formula  case  method  remark  minimum Zr–N bond length [Å]  largest bond length d(Zr–N) [Å]  minimum Zr–C bond length [Å]  largest bond length d(Zr–C) [Å]  adsorbate–surface Zr–O bond length [Å]  perpendicular height above the outermost heavy atom of the adsorbate-free substrate [Å]
(001)-oriented anatase TiO$_{2}$ after surface hydroxylation (4.7 × 10¹⁴ terminal OH groups/cm²)  Zr atom (in C11H24N3Zr; bonded to 3 N and 5 C, and to O of the surface) of reacted ZrCp(NMe2)3 (turned into C11H24N3Zr (with H from the slab, on O)), 0.78 nm⁻² coverage  r²SCAN+rVV10  the real surface's full reconstruction is left out; other products may be lower  2.02  2.50  2.52  2.54  2.33  2.5